{"compound": "BiSbS3", "system": "2D form, at the lattice parameters of BiSbSe3", "method": "HSE06 hybrid DFT", "calculated bandgap energy [eV]": 1.1}
{"compound": "monoclinic ordered Ge0.5Si2.5N4", "space_group": "Pm", "system": "+2% axial strain along [100] at fixed cross-section", "method": "DFT (PBE)", "calculated minimum direct band gap [eV]": 3.869}
{"compound": "orthorhombic ZrSi2O6", "space_group": "C222", "system": "(001) biaxial strain, ε = +2.4%", "method": "DFT (PBE)", "average volume per atom [Å³/atom]": 18}
{"compound": "rock-salt rubidium fluoride", "system": "(110) biaxial strain, ε = -3%", "experiment": "unstrained RbF (cubic NaCl, Fm-3m): band gap 10.0 eV", "method": "HSE06@PBE", "calculated bandgap energy [eV]": 7.6}